formula	space group	theory	remark	result
Ge2BiInTe5	Cm	r2SCAN meta-GGA	without LO-TO splitting	highest zone-center phonon 177 cm⁻¹
NbTaAsSb	Pc	r2SCAN meta-GGA	-	volume 19 Å³ per atom